{"formula": "HfZrO4", "sg": "Pc", "case": "Al on Zr's site next to La on Hf's site, polar orthorhombic phase, Hf and Zr in alternate (001) planes, charge -1, spin 1/2, about C1 symmetry, nucleus: Zr with 7 O at 2.02 to 2.36 Å, 3.66 Å from the atom with the most spin", "xc": "DD-PBE0 on HSE06 geometries", "remark": "this charge is never the stable one; the isotropic part is numerically unsure by about 3 MHz; the isotropic part lacks core polarization", "isotropic ⁹¹Zr hyperfine coupling a [MHz]": 1.36}
{"formula": "monoclinic zirconium oxide", "case": "nearest-neighbor La_Zr–Nb_Zr pair, charge -1, spin 1/2, about C1 symmetry, nucleus: Zr with 7 O at 2.06 to 2.27 Å, 3.4 Å from the atom with the most spin", "xc": "HSE", "remark": "hardly checked against measurements for such a metal; the isotropic part is numerically unsure by about 3 MHz; the isotropic part lacks core polarization", "isotropic ⁹¹Zr hyperfine coupling a [MHz]": -10.8}
{"formula": "zircon-type ZrSiO4", "case": "N_O defect, charge +3, spin 1, about C1 symmetry, nucleus: Zr with 8 O at 2.02 to 2.71 Å, 3.68 Å from the atom with the most spin", "xc": "PBEsol on HSE06 geometries", "remark": "this charge is never the stable one; a lower, rearranged state exists; the isotropic part is numerically unsure by about 3 MHz; the isotropic part lacks core polarization", "isotropic ⁹¹Zr hyperfine coupling a [MHz]": -1.67}
{"formula": "quartz (silicon dioxide)", "sg": "P3_221", "case": "nearest-neighbor C_Si–Zr_Si pair, charge +1, spin 1/2, about C1 symmetry, nucleus: Zr with 4 O at 1.90 to 2.07 Å, part of the defect, 2.98 Å from the atom with the most spin", "xc": "PBEsol on HSE06 geometries", "remark": "the isotropic part is numerically unsure by about 3 MHz; the isotropic part lacks core polarization", "isotropic ⁹¹Zr hyperfine coupling a [MHz]": 0.95}
{"formula": "w-aluminum nitride", "case": "nearest-neighbor B_Al–Zr_Al pair, charge -1, spin 1, about Cs symmetry, nucleus: Zr with 5 N at 2.13 to 2.60 Å, part of the defect and with the most spin", "xc": "HSE", "remark": "hardly checked against measurements for such a metal; sensitive to the k-mesh; much of the isotropic part may be the PAW potential's error; the isotropic part is numerically unsure by about 3 MHz; the orbital term is left out, and may be large; the isotropic part lacks core polarization", "isotropic ⁹¹Zr hyperfine coupling a [MHz]": 4.64}